DFT results

| crystal | space group | theory | volume [A^3/atom] |
|---|---|---|---|
| HfMnCoRh | F-43m | HSE | 15 |
| NaMgP | P-6m2 | PET-OMAD-S (machine-learned potential) | 24 |
| CsRbN3I | P4212, tetragonal | HSE | 30 |
| YHfTaO6 | P42nm, tetragonal | r2SCAN+D3(BJ)-ATM | 13 |